MoRh2Cu [I4/mmm] was studied in GGA-PBEsol, where its average volume per atom equals 13.4 Å³ per atom.
Within rVV10, ordered In0.5Ga0.5Se0.5Te0.5 [P3m1] ((0001) plane strained biaxially by -1%) (remark: without LO-TO splitting) is found to have a highest optical phonon frequency at Γ of 240 cm^-1.
Within SCAN, Ca2Ba2P2O [I4/mmm] is found to have an average electron effective mass of 0.26 m_e.
Within HSE, Zn4Sn3GeN8 [P1] (at 10 GPa) is found to have an average volume per atom of 12.2 Å³ per atom.
TeSe2 [R-3m] (+1% axial strain in the [1-100] direction) was studied in r2SCAN+D3(BJ) (remark: without LO-TO splitting), where its highest optical phonon frequency at Γ equals 219 cm^-1.
Within HSE06+D3(BJ), Ge3S4Se2 [P3m1] is found to have a theoretical E_g^dir of 1.342 eV.
Within HSE, ordered Sc0.5Ga0.5N [P3m1] (-4.5% axial strain in the [1-100] direction) is found to have a theoretical E_g^dir of 3.412 eV, a strain energy per atom of 15.86 meV per atom and a uniaxial tensile stress (negative in compression) of -8.499 GPa.
gallium monosulfide [Pnnm] (+2% axial strain along [100] at fixed cross-section) was studied in r²SCAN, where its strain energy per atom equals 1.073 meV per atom and its uniaxial tensile stress (negative in compression) equals 0.753 GPa.
In2BaTeSe3 [C2] ((100) plane strained biaxially by -2%) was studied in rVV10, where its theoretical band-gap energy equals 1.53 eV.
LaSeO3H [P2_1/m] was studied in r²SCAN (remark: doubtful), where its harmonic mean of the directional hole effective masses equals 0.761 m_e.
Within SOGGA, MgZn2S2Se [I-4m2] is found to have a harmonic mean of the directional hole effective masses of 0.407 m_e, a Hill-averaged shear modulus G_H of 25.29 GPa, a VRH Young's modulus of 67.54 GPa, a C11 of 111.8 GPa and a C12 of 35.37 GPa.
Within PET-OMat-S (machine-learned potential), HfZr2Co6Sn3 [Immm] is found to have a K_0 of 145 GPa.